Computed values

We ran HSE06 with spin-orbit coupling on Rb₄Sr₃Bi(CO₃)₄SF₃ in Pmm2 and found that its spin splitting at the bottom of the conduction band with the HSE06 hybrid functional is 576 meV, its HSE06 linear spin-splitting constant α_CBM is 7.19 eV Å, its HSE06 Rashba fraction of the CBM spin texture is 99 %, its uniaxial spin fraction at the CB edge (HSE06) is 62 %, its overall single-axis fraction of the CBM spin texture (HSE06) is 62 % and its valley splitting at the valence band maximum (HSE06) is 0.000 meV.
When CuHgGaTe₃ in Cm is calculated with HSE06 with spin-orbit coupling, the spin splitting at the bottom of the conduction band with the HSE06 hybrid functional is 9 meV, the HSE06 linear spin-splitting constant α_CBM is 0.98 eV Å, the HSE06 Rashba fraction of the CBM spin texture is 73 %, the uniaxial spin fraction at the CB edge (HSE06) is 92 %, the overall single-axis fraction of the CBM spin texture (HSE06) is 92 % and the valley splitting at the valence band maximum (HSE06) is 0.000 meV.
When AlPS₄ in P-42c is calculated with HSE06 with spin-orbit coupling, the spin splitting at the bottom of the conduction band with the HSE06 hybrid functional is 0.000 meV, the energy gap E_g from the HSE06 hybrid functional with spin–orbit interaction is 3.73 eV, the VBM spin splitting (HSE06) is 0.000 meV, the HSE06 linear spin-splitting constant α_VBM is 0.01 eV Å, the HSE06 linear spin-splitting constant α_CBM is 0.00 eV Å and the offset of the smallest direct gap above the band gap from the HSE06 hybrid functional with spin-orbit interaction is 0.38 eV.
We ran HSE06 with spin-orbit coupling on TlBaPbBiAsF₅ in Pmn2₁ and found that its spin splitting at the bottom of the conduction band with the HSE06 hybrid functional is 449 meV, its energy gap E_g from the HSE06 hybrid functional with spin–orbit interaction is 0.14 eV, its VBM spin splitting (HSE06) is 66 meV, its offset of the smallest direct gap above the band gap from the HSE06 hybrid functional with spin-orbit interaction is 0.02 eV and its valley splitting at the valence band maximum (HSE06) is 0.000 meV.